Formula  Space group  Theory  Result
GaIn₆  C2/m  r2SCAN meta-GGA  unscreened Drude plasma energy 8.98 eV; minimum unscreened ħω_p over polarizations 8.53 eV; lowest plasmon excitation energy 11.38 eV; −Re(ε)/Im(ε) at a wavelength of 633 nm 1.7; solar-weighted absorptance of an optically thick sample 12 %; fraction of daylight transmitted by a 10-nm-thick film 14 %
B₂BaNaO₆Y  R3̄  HSE06 hybrid DFT  calculated lowest direct bandgap 5.63 eV; calculated band gap including spin-orbit coupling 5.63 eV